Computed values

Within r2SCAN ΔSCF on r2SCAN+rVV10 geometries, a Hf atom (bonded to 3 N and 5 C, and to 2 O of the surface) of intact adsorbed HfCp(NMe2)3 on clean (001) face of HfO2 in the monoclinic phase (coverage 0.95 × 10¹⁴ cm⁻²) (remark: not checked against measurements; the surface is metastable, as it has a lower form; partly dissociated, with a bond stretched by over 18%; a bond of the surface opens; less sure for a transition metal in a compound) is found to have a core-level Hf 4f7/2 binding-energy shift (relative to Hf bonded to 3 N and 5 C in gaseous HfCp(NMe2)3) of 0.91 eV, an initial-state part of the Hf 4f7/2 shift (relative to Hf bonded to 3 N and 5 C in gaseous HfCp(NMe2)3) of 1.93 eV and a final-state (screening) part of the Hf 4f7/2 shift (relative to Hf bonded to 3 N and 5 C in gaseous HfCp(NMe2)3) of -1.02 eV.